Formula, Space group, Method, Result, experimental value
γ-disodium molybdate, -, r²SCAN, ρ 3.27 g/cm3; formation energy ΔE_cp relative to the most competing phases 37 meV atom⁻¹; atomization energy per atom 4.94 eV per atom, Na2MoO4 (Fd-3m): density 3.5 g/cm³
tetragonal TbScNi2Sb2, No. 115, r²SCAN, ρ 7.82 g/cm3; formation energy ΔE_cp relative to the most competing phases 20 meV atom⁻¹, -
ThPt3Ge, P4mm, r²SCAN, ρ 15.45 g/cm3; formation energy ΔE_cp relative to the most competing phases -22 meV atom⁻¹; atomization energy per atom 6.40 eV per atom; Fermi-level density of states 0.36 per eV per atom, -
trigonal NiInAsO6, No. 149, r²SCAN+rVV10, ρ 6.26 g/cm3; formation energy ΔE_cp relative to the most competing phases -34 meV atom⁻¹; atomization energy per atom 4.53 eV per atom, -
ilmenite potassium metaantimonate, -, vdW-DF3-opt2, ρ 4.47 g/cm3; formation energy ΔE_cp relative to the most competing phases -84 meV atom⁻¹, -
ScRhGe, Pnma, r²SCAN, ρ 7.34 g/cm3; formation energy ΔE_cp relative to the most competing phases -61 meV atom⁻¹; atomization energy per atom 5.50 eV per atom; Fermi-level density of states 0.34 per eV per atom, -
LiMgCl3, P-31m, r²SCAN+rVV10, ρ 2.05 g/cm3; atomization energy per atom 3.58 eV per atom, -
VO2(NO3), P21/m, r²SCAN+rVV10, ρ 2.55 g/cm3; formation energy ΔE_cp relative to the most competing phases 19 meV atom⁻¹; atomization energy per atom 4.78 eV per atom, -
La4Bi, I4/m, r²SCAN+rVV10, ρ 7.59 g/cm3; formation energy ΔE_cp relative to the most competing phases 131 meV atom⁻¹; atomization energy per atom 4.32 eV per atom; Fermi-level density of states 1.26 per eV per atom, -
tetragonal U2RhC2, No. 139, r²SCAN, ρ 13.17 g/cm3; formation energy ΔE_cp relative to the most competing phases -7 meV atom⁻¹; atomization energy per atom 6.75 eV per atom; Fermi-level density of states 0.71 per eV per atom, -
MgPt, Fm-3m, r²SCAN+rVV10, ρ 10.12 g/cm3; atomization energy per atom 4.20 eV per atom; Fermi-level density of states 0.207 per eV per atom, -
LaYCu4, Immm, r²SCAN, ρ 6.88 g/cm3; formation energy ΔE_cp relative to the most competing phases 11 meV atom⁻¹; atomization energy per atom 4.15 eV per atom; Fermi-level density of states 0.54 per eV per atom, -
tetragonal PrPaO4, No. 123, r²SCAN, ρ 8.73 g/cm3; formation energy ΔE_cp relative to the most competing phases 34 meV atom⁻¹, -
YRu2, Fd-3m, r²SCAN, ρ 9.13 g/cm3; formation energy ΔE_cp relative to the most competing phases 28 meV atom⁻¹; atomization energy per atom 5.86 eV per atom; Fermi-level density of states 0.88 per eV per atom, -
orthorhombic ScAsTe, No. 63, PBE, ρ 5.17 g/cm3; formation energy ΔE_cp relative to the most competing phases 44 meV atom⁻¹; atomization energy per atom 4.12 eV per atom; Fermi-level density of states 0.33 per eV per atom, -
monoclinic Pt3In4, No. 12, r²SCAN, ρ 11.92 g/cm3; formation energy ΔE_cp relative to the most competing phases 96 meV atom⁻¹; atomization energy per atom 4.33 eV per atom; Fermi-level density of states 0.35 per eV per atom, -
tetragonal V4GaGe2Si, No. 140, r²SCAN, ρ 6.67 g/cm3; atomization energy per atom 4.54 eV per atom; Fermi-level density of states 0.604 per eV per atom, -
orthorhombic ThNiC2, No. 38, r²SCAN, ρ 9.75 g/cm3; formation energy ΔE_cp relative to the most competing phases 27 meV atom⁻¹; atomization energy per atom 6.77 eV per atom; Fermi-level density of states 0.34 per eV per atom, -
MgPt2Au, P2/m, r²SCAN, ρ 15.94 g/cm3; formation energy ΔE_cp relative to the most competing phases 81 meV atom⁻¹; atomization energy per atom 4.60 eV per atom; Fermi-level density of states 0.37 per eV per atom, -
MgCl2, I-42d, r²SCAN, ρ 1.83 g/cm3; formation energy ΔE_cp relative to the most competing phases 106 meV atom⁻¹; atomization energy per atom 3.49 eV per atom, "MgCl2 (R-3m): density 2.3 g/cm³ (298 K), cohesive energy 1032.4 kJ/mol (298 K)"
monoclinic ordered CuIn0.4Al0.6O2, No. 12, r²SCAN, ρ 5.78 g/cm3; formation energy ΔE_cp relative to the most competing phases 61 meV atom⁻¹; atomization energy per atom 5.02 eV per atom, -
monoclinic PoOBr2, No. 12, r²SCAN+rVV10, ρ 5.67 g/cm3; atomization energy per atom 2.78 eV per atom, -
orthorhombic lanthanum mononitride (LaN), No. 44, r²SCAN, ρ 6.76 g/cm3; atomization energy per atom 5.89 eV per atom, "LaN (Fm-3m): cohesive energy 6.26 eV per atom; LaN (cubic, Fm-3m): density 6.85 g/cm³ (theoretical density)"
orthorhombic CeRh, No. 63, PBE, ρ 9.19 g/cm3; formation energy ΔE_cp relative to the most competing phases -90 meV atom⁻¹; atomization energy per atom 5.80 eV per atom; Fermi-level density of states 1.85 per eV per atom, -